DFT results

crystal; space group; system; method; remark; result
Na2PbI4; Cmmm; Pb-site vacancy; HSE06; -; "double donor level (1+/2+) above E_v 0.04 eV; double donor level (1+/2+) below E_c 3.52 eV"
RbZn4(BO3)3; P2/c; Li-on-Zn substitution, 4g (0.49, 0.15, 0.12); r²SCAN with HSE06 band edges; further charges may be stable; "acceptor level (1-/0) above E_v 1.53 eV; acceptor level (1-/0) below E_c 3.24 eV"